Calculated properties

When the L12 Fe3Pd (111) surface (film 6.5 angstroms in thickness) is calculated with EAM (force field), the surface energy is 1.44 J/m².